Simulation summary

Compound, Symmetry, Case, observed, Functional, Result
CuAlSe2, "P4_2/m, no. 84", "(101) slab, 16.7-Å-thick slab", bulk CuAlSe2 (I-42d): band gap 2.67 eV (direct), TASK, theoretical minimum direct band gap 2.949 eV
Cd2HgSSe2, Cmc21, "(100) surface, 12.8 Å film", -, r²SCAN+D3(BJ)-ATM, theoretical minimum direct band gap 1.391 eV
ordered Sr0.8Ca0.2O, "I4/m, no. 87", "(001) slab, 5.1-Å-thick slab", -, N12-SX, theoretical minimum direct band gap 3.101 eV
ZrSn2PtSe8, C2, "sheet, 2 layers", -, HSE06 hybrid DFT, theoretical minimum direct band gap 1.581 eV; directionally averaged hole effective mass (harmonic mean) 0.494 m₀
LiAuH2, "R-3m, no. 166", "(11-20) slab, 11.0-Å-thick slab", -, HSE06 hybrid DFT, theoretical minimum direct band gap 1.883 eV
SrCuSb, "P6_3/mmc, no. 194", "(11-20) slab, 4.5-Å-thick slab", -, HSE06 hybrid DFT, theoretical minimum direct band gap 1.732 eV
RbCu2I3, "Pnma, no. 62", "(100) slab, 13.9-Å-thick slab", -, HSE12s, theoretical minimum direct band gap 3.740 eV
BaBePH, "P3m1, no. 156", "(11-20) slab, 6.0-Å-thick slab", -, DFT (PBEsol), theoretical minimum direct band gap 1.219 eV